formula & space group & functional & result \\
\hline
trigonal NiRh$_2$In$_3$ & #164 & r²SCAN & cell volume per atom 16.1 Å^3/atom \\
orthorhombic Ca$_2$Pd$_7$P$_4$ & #31 & r²SCAN & formation enthalpy -0.82 eV/atom \\